Simulation summary

r²SCAN run on GeSi5W3 (space group Fmm2, orthorhombic), Bi_Si center (next to 1 Ge, 4 Si and 5 W), site fraction 1/15 finished: a-axis length = 4.625 Å, b-axis lattice constant = 13.88 Å, cell length c = 7.972 Å, ⟨d⟩ from the doped site to its 10 NNs = 2.754 Å, ΔV/V (per-atom volumes) = 3.901 %
r²SCAN run on fluorite-type PtSn2, Cu_Pt center, site fraction 1/8 finished: a-axis length = 6.476 Å, ⟨d⟩ from the doped site to its 8 NNs = 2.778 Å, ΔV/V (per-atom volumes) = -0.211 %
r2SCAN+D3(BJ) run on ordered GaSe0.75S0.25 (space group P-6m2, hexagonal) finished: a-axis length = 3.712 Å, cell length c = 31.85 Å
GGA-PBEsol run on Co5V3 (space group Cmmm, orthorhombic) finished: a-axis length = 6.845 Å, b-axis lattice constant = 7.213 Å, cell length c = 3.531 Å, crystal density = 8.524 g/cm3, ⟨dNN⟩ = 2.419 Å, mean bond length at the V site for 12-fold coordination = 2.503 Å
r²SCAN run on PdTa (space group P4/nmm, tetragonal), Lu_Pd center, site fraction 1/16 finished: a-axis length = 3.299 Å, cell length c = 6.132 Å, ⟨d⟩ from the doped site to its 14 NNs = 3.019 Å, ΔV/V (per-atom volumes) = 1.767 %
r²SCAN run on ScSbSe2Te, S substituting for Te (next to 3 Sb) in a sheet, 1 in 6 finished: a-axis length = 3.980 Å, b-axis lattice constant = 10.78 Å, distance between the outermost atomic planes = 7.004 Å, ⟨d⟩ from the doped site to its 3 NNs = 2.629 Å, relative change in area per atom = -1.186 %
r²SCAN run on Y2Au4Zn5 (space group Fmmm) finished: a-axis length = 5.312 Å, b-axis lattice constant = 9.044 Å, cell length c = 17.23 Å
r2SCAN+D3(BJ) run on ordered Sn0.8Ge0.2Se2 (space group P-3m1, trigonal), In_Sn center (site 2 of 2), site fraction 1/12 finished: a-axis length = 3.777 Å, cell length c = 30.98 Å, ⟨d⟩ from the doped site to its 6 NNs = 2.738 Å, ΔV/V (per-atom volumes) = -0.311 %